Computed values

HSE06//r2SCAN+rVV10 run on a rearranged form of amorphous InGaZnO4 with OH, after adsorbing 6.9 HF per nm², 1.16 nm² cell (remark: a rebuilt layer, which a real surface needn't reach; one patch of a glass that a learned potential made) finished: modification-induced vacuum level shift, measured against the potential deep inside the slab = 0.48 eV